Computed values

Task: estimate the r2SCAN result for a Ga atom (with a share of the trapped electrons; neighbours O at 1.89, 1.91 and 1.96 Å; nearest metal Ga at 2.50 Å; 1.57 Å from the defect) at an O vacancy (charge 0; the missing O was bonded to 3 Ga; nearest metals Ga at 1.6 Å, Ga at 1.6 Å, Ga at 2.9 Å, Zn at 3.7 Å and Ga at 3.7 Å) in amorphous Ga-Zn oxide (Ga:Zn = 5:1) (remark: not checked against measurements; a learned potential made the glass; with the core hole its sign may differ).
Answer: initial-state Ga 1s binding-energy shift (relative to its element's mean in the defect-free film) -0.46 eV and initial-state Ga 1s binding-energy shift (relative to the same atom without the defect) -0.51 eV